Within RPBE, LiPd (P-6m2) (remark: not checked against measurements) is found to have an e-ph coupling constant of 0.108, a transport e-ph coupling strength in the a direction, λtr,a of 0.0958, a transport electron-phonon coupling strength λtr for current along c of 0.0947 and an ω_log of 15.3 meV.

Within PBEsol, Al2Y (Fd-3m) (remark: not checked against measurements) is found to have an e-ph coupling constant of 0.395, a transport lambda from the Eliashberg transport spectral function, 2∫α²_trF(ω)/ω dω of 0.409 and an ω_log of 21.4 meV.

Within r2SCAN + SOC, SrAu5 (P6/mmm) (remark: not checked against measurements) is found to have an e-ph coupling constant of 0.499, a transport e-ph coupling strength in the a direction, λtr,a of 0.521, a transport electron-phonon coupling strength λtr for current along c of 0.485 and an ω_log of 6.27 meV.

beta1-NiZn (P4/mmm) was studied in RPBE (remark: not checked against measurements), where its e-ph coupling constant equals 0.130, its transport e-ph coupling strength in the a direction, λtr,a equals 0.143, its transport electron-phonon coupling strength λtr for current along c equals 0.148 and its ω_log equals 15.3 meV.

Within RPBE, Ru2Al3 (I4/mmm) (remark: not checked against measurements) is found to have an e-ph coupling constant of 0.171, a transport e-ph coupling strength in the a direction, λtr,a of 0.159, a transport electron-phonon coupling strength λtr for current along c of 0.193 and an ω_log of 22.8 meV.

Within PBEsol, Ni2In3 (P-3m1) (remark: not checked against measurements) is found to have an e-ph coupling constant of 0.159, a transport e-ph coupling strength in the a direction, λtr,a of 0.173, a transport electron-phonon coupling strength λtr for current along c of 0.157 and an ω_log of 14.3 meV.

Heusler Ni2HfAl was studied in r2SCAN (remark: not checked against measurements), where its e-ph coupling constant equals 0.724, its transport lambda from the Eliashberg transport spectral function, 2∫α²_trF(ω)/ω dω equals 0.814 and its ω_log equals 10.3 meV.

Within PBEsol, Li2AuIn (F-43m) (remark: not checked against measurements) is found to have an e-ph coupling constant of 0.440, a transport lambda from the Eliashberg transport spectral function, 2∫α²_trF(ω)/ω dω of 0.434 and an ω_log of 9.66 meV.

WAlB MAB phase was studied in RPBE (remark: not checked against measurements), where its e-ph coupling constant equals 0.263, its transport e-ph coupling strength in the a direction, λtr,a equals 0.261, its b-axis transport EPC constant equals 0.280, its transport electron-phonon coupling strength λtr for current along c equals 0.256 and its ω_log equals 22.8 meV.

beta-ZrSi (Cmcm) was studied in RPBE (remark: not checked against measurements), where its e-ph coupling constant equals 0.160, its transport e-ph coupling strength in the a direction, λtr,a equals 0.153, its b-axis transport EPC constant equals 0.161, its transport electron-phonon coupling strength λtr for current along c equals 0.159 and its ω_log equals 24.2 meV.

Within PBEsol, CaRh2Ge2 (I4/mmm) (remark: not checked against measurements) is found to have an e-ph coupling constant of 0.210, a transport e-ph coupling strength in the a direction, λtr,a of 0.218, a transport electron-phonon coupling strength λtr for current along c of 0.211 and an ω_log of 17.3 meV.

Within r2SCAN, B20 CoSi (remark: not checked against measurements) is found to have an e-ph coupling constant of 0.109, a transport lambda from the Eliashberg transport spectral function, 2∫α²_trF(ω)/ω dω of 0.103 and an ω_log of 30.6 meV.